First-principles data

| Formula | Symmetry | System | Functional | Result |
|---|---|---|---|---|
| IrPdNi₂Si₂ | P4mm | - | HSE12 | calculated bandgap 0.00 eV |
| Pb₇S₅Se₂ | C2/m | Sn_Pb (site 4 of 4), 1 of 21 replaced | r2SCAN | energy of substitution 0.60 eV |